Relaxed structures from a DFT study of interstitial H at the perfect screw dislocation in InP (F-43m)

They can include metastable forms and reference structures, such as a clean host or a free molecule. Learned potentials proposed many of the starting structures, and made any amorphous part.

The defect in the dipole's cell (HIn288P288, charge +1), relaxed in r2SCAN:
577
Lattice="22.1075 -20.4519 2.0873 21.4886 20.4519 -2.0897 0 0 16.707" pbc="T T T"
In 31.321 10.646 -1.025
P 14.401 9.717 -0.793
P 28.896 9.85 -0.795
In 14.392 7.16 -0.702
P 26.49 6.436 -0.603
P 21.649 9.806 -0.568
In 16.807 10.587 -0.635
In 24.057 10.68 -0.612
P 16.807 13.145 -0.602
In 26.461 14.111 -0.638
P 19.251 6.375 -0.542
In 21.655 7.25 -0.522
P 24.052 13.237 -0.539
In 19.211 14.021 -0.509
In 19.278 3.823 -0.382
P 19.19 16.575 -0.347
In 21.589 17.462 -0.325
In 42.38 0.419 0.025
P 21.5 20.007 -0.026
In 6.025 0.498 0.106
P 26.749 -3.803 0.416
In 14.698 -3.075 0.412
P 5.918 3.036 0.416
In 37.428 3.754 0.443
In 29.165 -2.954 0.519
P 35.016 2.831 0.616
P 12.348 -4.047 0.737
In 8.327 3.847 0.679
In 12.285 -6.564 0.818
P 8.33 6.414 0.785
P 31.632 -7.22 0.864
In 32.556 7.232 0.915
P 10.751 9.774 1.022
P 32.551 9.79 1.027
In 10.747 7.207 1.133
P 9.838 -7.249 1.183
In 34.03 -6.379 1.237
P 33.991 -3.775 1.335
In 30.092 3.966 1.335
P 30.117 6.494 1.253
In 13.174 10.581 1.251
In 27.69 10.706 1.324
P 13.231 2.888 1.38
P 15.617 6.335 1.422
P 27.696 13.267 1.414
P 11.15 -0.615 1.52
In 18.025 7.201 1.53
In 25.276 7.287 1.491
P 18.021 9.759 1.469
P 25.279 9.842 1.465
In 20.427 10.632 1.522
In 15.585 13.996 1.47
P 4.945 -3.783 1.643
In 36.436 -3.036 1.637
In 7.343 -2.876 1.563
P 27.722 3.032 1.631
In 15.627 3.777 1.584
P 22.873 6.408 1.574
P 20.419 13.188 1.577
In 22.825 14.064 1.568
H 31.682 0.295 1.658
P 20.493 2.966 1.737
In 22.888 3.854 1.729
P 22.793 16.616 1.745
P 36.251 -0.487 1.977
In 13.459 0.38 2.003
In 27.693 0.485 1.967
P 18.198 -0.468 2.112
P 25.337 -0.418 2.062
In 20.587 0.422 2.061
In 38.699 0.386 2.088
In 2.389 0.457 2.081
P 7.239 -0.355 2.172
P 20.81 -17.486 2.402
In 23.212 -16.598 2.411
P 23.1 -3.837 2.394
In 18.28 -3.017 2.386
P 15.883 -3.895 2.526
In 25.499 -2.956 2.452
P 38.652 2.923 2.5
In 4.721 3.876 2.522
P 23.183 -14.044 2.564
In 18.334 -13.259 2.603
In 25.591 -13.177 2.645
In 20.736 -9.825 2.614
P 20.726 -7.267 2.56
In 23.132 -6.392 2.57
P 15.92 -14.136 2.706
P 18.327 -10.7 2.666
P 25.589 -10.615 2.673
P 28.002 -7.182 2.727
In 15.893 -6.449 2.665
P 30.458 -3.762 2.725
In 11.037 -3.02 2.697
In 27.997 -9.745 2.817
P 9.554 3.123 2.839
In 33.817 3.779 2.822
In 13.487 -9.856 2.883
P 13.489 -7.303 2.921
In 30.425 -6.348 2.913
P 33.785 6.342 2.947
In 9.486 0.588 3.089
In 31.331 10.672 3.153
P 35.286 -7.311 3.301
In 8.627 -6.33 3.316
P 11.985 6.344 3.273
P 31.359 3.17 3.397
In 11.989 3.772 3.393
In 28.898 7.303 3.383
P 14.383 9.759 3.386
P 28.907 9.857 3.39
P 8.664 -3.757 3.515
In 32.836 -3.062 3.536
In 31.185 0.68 3.547
In 14.394 7.194 3.477
In 16.799 10.603 3.541
In 26.459 14.1 3.532
P 19.242 6.357 3.636
P 26.493 6.443 3.575
P 21.646 9.795 3.608
In 24.053 10.67 3.566
P 16.792 13.163 3.572
P 24.051 13.226 3.635
P 37.682 -3.898 3.696
P 16.852 2.917 3.72
In 26.501 3.893 3.714
In 21.647 7.238 3.655
In 19.201 14.032 3.669
In 40.084 -3.019 3.836
In 3.705 -2.949 3.777
P 24.11 3.005 3.831
In 19.258 3.8 3.798
P 19.17 16.588 3.834
In 21.572 17.472 3.857
P 40.001 -0.469 4.109
P 28.959 -0.395 4.068
In 16.892 0.381 4.137
In 24.177 0.461 4.14
P 14.456 -0.489 4.249
P 3.537 -0.415 4.161
P 21.805 -0.444 4.159
In 35.282 0.4 4.226
In 42.396 0.42 4.16
In 5.909 0.456 4.247
P 21.466 20.018 4.161
P 24.427 -17.45 4.48
In 19.577 -16.649 4.512
P 19.497 -3.875 4.483
In 21.892 -2.99 4.463
In 19.519 -6.428 4.645
P 26.733 -3.791 4.592
In 14.633 -3.034 4.588
P 5.944 3.018 4.595
In 37.441 3.785 4.643
P 19.553 -14.092 4.676
P 26.802 -14.021 4.739
In 21.962 -13.212 4.658
P 21.954 -10.654 4.705
In 24.364 -9.783 4.748
P 17.116 -7.303 4.738
P 24.356 -7.222 4.678
In 29.139 -2.929 4.697
In 14.718 -13.279 4.832
In 17.121 -9.857 4.769
In 26.764 -6.354 4.783
P 32.988 -0.644 4.756
P 35.036 2.897 4.845
In 29.211 -13.174 4.927
P 14.714 -10.728 4.926
P 29.208 -10.617 4.922
P 12.193 -3.778 4.887
In 8.327 3.962 4.901
P 31.637 -7.255 5.045
In 12.231 -6.37 4.987
P 8.316 6.495 4.975
In 32.55 7.219 5.088
In 31.63 -9.818 5.157
P 10.753 9.787 5.202
P 32.548 9.781 5.196
In 10.755 7.223 5.309
P 9.833 -7.215 5.364
In 34.086 -6.579 5.406
P 30.126 6.439 5.442
P 34.151 -4.056 5.496
In 13.174 10.586 5.47
In 27.678 10.706 5.499
P 13.213 2.825 5.59
In 30.103 3.89 5.573
P 15.609 6.313 5.591
P 18.018 9.754 5.637
P 25.272 9.834 5.643
P 27.677 13.259 5.595
In 7.366 -2.922 5.714
P 22.868 6.406 5.75
In 18.017 7.193 5.704
In 25.271 7.279 5.671
In 20.426 10.631 5.695
P 20.423 13.19 5.746
In 15.585 13.986 5.666
In 22.831 14.069 5.74
P 4.953 -3.799 5.812
In 36.506 -3.079 5.812
P 27.709 3.039 5.812
In 15.612 3.747 5.769
P 20.494 2.965 5.91
In 22.89 3.854 5.903
P 22.807 16.625 5.91
In 9.461 0.55 6.04
P 18.194 -0.481 6.207
P 36.575 -0.536 6.178
P 25.397 -0.403 6.246
In 20.574 0.418 6.198
In 27.78 0.504 6.151
P 7.122 -0.416 6.298
In 38.911 0.402 6.267
In 2.373 0.456 6.293
In 13.353 0.343 6.435
In 18.265 -3.025 6.544
P 20.806 -17.488 6.572
In 23.207 -16.605 6.581
P 23.111 -3.83 6.581
In 25.509 -2.942 6.644
P 23.183 -14.05 6.737
P 20.731 -7.26 6.744
P 15.871 -3.91 6.657
P 38.69 2.928 6.674
In 4.716 3.875 6.672
In 18.341 -13.245 6.784
In 25.59 -13.179 6.822
P 25.582 -10.622 6.848
In 20.741 -9.817 6.795
In 15.889 -6.463 6.824
In 23.138 -6.387 6.752
P 15.93 -14.113 6.9
P 18.332 -10.688 6.851
P 27.986 -7.21 6.897
P 30.415 -3.811 6.87
In 13.482 -9.863 7.019
In 27.994 -9.771 6.989
P 13.476 -7.307 7.016
P 32.962 -0.633 7
P 9.543 2.984 6.969
In 33.743 3.787 7.035
In 30.403 -6.375 7.079
In 11.042 -3.129 7.129
P 33.77 6.35 7.132
In 31.321 10.647 7.33
P 11.97 6.336 7.445
In 8.606 -6.351 7.508
In 32.846 -3.153 7.465
In 11.94 3.77 7.545
In 28.887 7.307 7.539
P 35.279 -7.308 7.561
P 11.15 -0.614 7.611
P 31.344 2.987 7.604
P 14.401 9.715 7.56
P 28.895 9.854 7.558
P 8.614 -3.794 7.729
In 14.393 7.159 7.651
In 16.807 10.587 7.719
In 24.056 10.68 7.742
In 26.461 14.112 7.715
P 19.251 6.375 7.812
P 26.49 6.432 7.751
In 21.655 7.25 7.833
P 21.648 9.806 7.785
P 16.807 13.144 7.751
P 24.051 13.238 7.814
In 19.211 14.021 7.844
P 37.676 -3.91 7.919
In 3.721 -2.935 7.945
P 16.884 2.932 7.901
In 26.501 3.879 7.913
In 40.073 -3.025 8.034
P 24.102 3.003 8.009
In 19.278 3.823 7.972
P 19.191 16.575 8.007
In 21.589 17.462 8.028
In 35.173 0.348 8.146
P 3.623 -0.397 8.336
P 21.764 -0.437 8.329
P 28.919 -0.42 8.281
In 17.098 0.404 8.308
In 24.153 0.456 8.293
P 21.502 20.008 8.327
P 14.769 -0.535 8.4
P 40.001 -0.481 8.368
In 42.384 0.42 8.377
In 6.025 0.498 8.459
In 31.254 0.554 8.541
In 21.872 -2.983 8.634
P 24.419 -17.447 8.657
In 19.599 -16.631 8.692
P 19.473 -3.866 8.655
In 21.972 -13.209 8.833
In 19.506 -6.422 8.821
P 26.747 -3.805 8.771
In 14.698 -3.075 8.765
P 5.918 3.036 8.769
In 37.42 3.753 8.799
P 19.565 -14.08 8.852
P 26.805 -14.019 8.916
P 21.96 -10.653 8.881
In 17.107 -9.85 8.948
In 24.368 -9.784 8.927
P 17.098 -7.291 8.917
P 24.359 -7.227 8.857
In 29.156 -2.93 8.874
In 14.701 -13.256 9.014
In 26.768 -6.362 8.958
P 35.016 2.828 8.981
In 8.327 3.846 9.033
In 29.208 -13.151 9.137
P 14.689 -10.694 9.104
P 29.214 -10.595 9.111
P 12.348 -4.047 9.091
P 8.33 6.413 9.138
P 31.633 -7.225 9.221
In 12.286 -6.564 9.171
In 31.641 -9.796 9.339
In 32.553 7.236 9.271
P 10.751 9.772 9.376
P 32.552 9.794 9.381
P 9.838 -7.248 9.536
In 10.747 7.206 9.487
In 34.033 -6.388 9.594
P 30.116 6.497 9.604
In 13.175 10.577 9.607
P 34.003 -3.792 9.696
P 13.231 2.888 9.733
In 30.122 3.966 9.677
In 27.69 10.709 9.678
P 15.617 6.335 9.776
In 25.277 7.287 9.844
P 18.02 9.759 9.822
P 25.278 9.843 9.818
P 27.696 13.269 9.767
In 15.586 13.994 9.825
In 7.343 -2.876 9.917
P 11.15 -0.615 9.873
In 15.627 3.776 9.937
P 22.873 6.408 9.927
In 18.025 7.201 9.884
In 20.427 10.632 9.876
P 20.419 13.189 9.931
In 22.825 14.064 9.922
P 4.944 -3.782 9.996
In 36.442 -3.04 9.99
P 27.742 3.017 9.984
P 20.492 2.966 10.091
In 22.888 3.853 10.083
P 22.792 16.617 10.099
P 36.272 -0.492 10.323
In 27.703 0.456 10.333
P 25.334 -0.418 10.418
In 13.459 0.38 10.357
In 20.584 0.422 10.415
In 38.71 0.387 10.437
In 2.39 0.457 10.435
P 18.196 -0.468 10.465
P 7.238 -0.355 10.525
P 23.097 -3.839 10.746
In 18.28 -3.017 10.74
P 20.812 -17.485 10.755
In 23.213 -16.598 10.764
In 25.494 -2.955 10.804
P 23.183 -14.044 10.917
P 20.725 -7.268 10.913
In 23.13 -6.393 10.923
P 15.883 -3.895 10.88
P 38.657 2.924 10.85
In 4.721 3.877 10.875
In 18.333 -13.259 10.957
In 25.591 -13.177 10.998
P 18.327 -10.7 11.02
P 25.589 -10.616 11.026
In 20.736 -9.825 10.968
In 15.893 -6.448 11.019
In 11.038 -3.019 11.05
P 15.921 -14.136 11.061
P 28.003 -7.183 11.079
P 30.461 -3.761 11.067
In 13.487 -9.855 11.237
In 27.997 -9.744 11.17
P 9.554 3.123 11.193
In 33.79 3.779 11.174
P 13.489 -7.302 11.274
In 30.423 -6.34 11.265
P 33.786 6.344 11.3
In 9.486 0.588 11.442
In 31.279 0.591 11.486
In 31.33 10.675 11.506
P 11.985 6.344 11.627
P 35.289 -7.317 11.659
In 8.627 -6.329 11.669
P 31.355 3.124 11.737
In 11.989 3.772 11.747
In 28.899 7.305 11.731
P 14.384 9.758 11.742
P 28.907 9.859 11.743
In 14.394 7.193 11.832
P 8.664 -3.757 11.868
In 32.839 -3.041 11.876
P 26.495 6.442 11.925
In 16.799 10.602 11.895
In 24.054 10.67 11.919
P 16.792 13.162 11.928
In 26.459 14.1 11.886
In 26.51 3.889 12.049
P 19.242 6.357 11.989
In 21.647 7.239 12.007
P 21.646 9.795 11.961
P 24.051 13.226 11.989
In 19.201 14.032 12.024
P 37.685 -3.9 12.052
In 3.705 -2.949 12.131
P 16.852 2.917 12.073
In 40.086 -3.02 12.191
P 24.114 3.007 12.183
In 19.258 3.8 12.151
P 19.169 16.588 12.19
In 21.572 17.472 12.212
P 29.038 -0.358 12.413
P 40.005 -0.469 12.463
P 3.536 -0.415 12.516
P 21.801 -0.444 12.513
In 16.892 0.381 12.491
In 42.398 0.421 12.515
In 24.171 0.462 12.488
P 21.464 20.018 12.517
P 14.455 -0.489 12.603
In 35.281 0.384 12.559
In 5.909 0.456 12.601
P 24.428 -17.45 12.834
P 19.496 -3.874 12.837
In 21.892 -2.99 12.816
In 19.58 -16.647 12.865
P 26.738 -3.787 12.939
In 14.633 -3.033 12.941
P 5.944 3.018 12.948
P 19.555 -14.09 13.029
In 21.963 -13.211 13.011
P 24.358 -7.221 13.031
In 19.519 -6.428 12.999
In 29.133 -2.884 13.014
P 32.972 -0.621 13.024
In 37.445 3.785 12.99
P 26.803 -14.02 13.093
P 21.955 -10.653 13.058
In 17.121 -9.856 13.123
In 24.365 -9.781 13.101
P 17.116 -7.302 13.091
In 26.767 -6.349 13.132
In 14.716 -13.278 13.185
P 12.193 -3.777 13.241
P 35.044 2.891 13.179
In 29.211 -13.173 13.28
P 14.715 -10.726 13.28
P 29.208 -10.616 13.275
In 12.231 -6.369 13.341
In 8.327 3.962 13.255
P 8.316 6.496 13.329
P 31.636 -7.254 13.395
In 32.548 7.223 13.432
In 31.629 -9.816 13.51
P 32.548 9.783 13.549
P 10.753 9.788 13.555
P 9.833 -7.213 13.718
In 10.755 7.224 13.662
In 34.085 -6.577 13.758
P 34.149 -4.055 13.838
P 30.126 6.439 13.788
In 13.173 10.588 13.824
P 13.213 2.825 13.944
In 30.105 3.885 13.866
P 15.609 6.312 13.946
In 27.679 10.705 13.852
P 27.678 13.258 13.949
In 25.273 7.279 14.02
P 18.019 9.754 13.991
P 25.273 9.834 13.996
In 20.427 10.631 14.048
In 15.584 13.987 14.021
In 7.367 -2.922 14.068
In 15.612 3.747 14.123
P 22.869 6.407 14.103
In 18.017 7.193 14.058
P 20.424 13.19 14.1
In 22.832 14.069 14.093
P 4.954 -3.799 14.166
In 36.503 -3.084 14.164
P 27.712 3.044 14.159
P 20.494 2.965 14.263
In 22.89 3.855 14.252
P 22.808 16.625 14.264
In 27.776 0.505 14.444
In 9.461 0.55 14.393
P 36.578 -0.538 14.52
P 18.193 -0.481 14.561
P 25.398 -0.402 14.592
In 20.573 0.419 14.552
In 38.913 0.402 14.62
In 2.372 0.456 14.648
P 7.122 -0.416 14.652
In 13.353 0.343 14.789
P 20.808 -17.488 14.925
In 23.209 -16.605 14.935
P 23.113 -3.829 14.934
In 18.266 -3.024 14.898
P 15.871 -3.909 15.011
In 25.513 -2.942 14.988
P 38.692 2.928 15.025
In 4.716 3.876 15.026
P 23.184 -14.049 15.091
In 18.342 -13.244 15.136
In 20.742 -9.816 15.148
P 20.733 -7.259 15.097
In 23.14 -6.386 15.104
In 25.591 -13.178 15.176
P 18.333 -10.687 15.205
P 25.582 -10.62 15.201
P 27.986 -7.208 15.249
In 15.89 -6.463 15.177
P 30.405 -3.805 15.204
P 15.932 -14.112 15.252
In 27.995 -9.769 15.342
P 32.99 -0.639 15.268
P 9.543 2.985 15.322
In 13.482 -9.861 15.371
P 13.477 -7.306 15.37
In 30.402 -6.371 15.426
In 33.786 3.798 15.354
In 11.042 -3.129 15.483
P 33.771 6.356 15.479
In 32.831 -3.16 15.797
P 11.97 6.337 15.798
P 35.278 -7.305 15.915
In 8.606 -6.351 15.862
P 31.35 3.073 15.948
In 11.94 3.771 15.898
In 28.89 7.302 15.887
P 11.15 -0.614 15.965
P 8.614 -3.794 16.083
In 26.494 3.885 16.248
P 37.672 -3.909 16.275
In 3.722 -2.936 16.299
P 16.884 2.932 16.254
In 40.07 -3.025 16.388
P 24.101 3.003 16.36
In 35.192 0.357 16.485
In 31.141 0.61 16.487
P 28.878 -0.438 16.622
In 24.156 0.457 16.641
P 39.995 -0.48 16.725
P 3.624 -0.397 16.691
P 21.768 -0.436 16.681
In 17.098 0.404 16.662
P 14.769 -0.535 16.754
P 24.419 -17.447 17.012
In 19.601 -16.63 17.045
P 19.476 -3.865 17.009
In 21.875 -2.983 16.987
P 19.565 -14.08 17.205
In 21.973 -13.208 17.186
P 21.961 -10.652 17.235
P 24.361 -7.225 17.21
In 19.507 -6.421 17.175
P 26.806 -14.018 17.27
In 17.108 -9.848 17.301
In 24.369 -9.783 17.28
P 17.099 -7.29 17.27
In 26.769 -6.362 17.31
In 14.704 -13.253 17.364
In 29.208 -13.149 17.491
P 14.69 -10.692 17.456
P 29.214 -10.593 17.464
In 31.641 -9.793 17.692
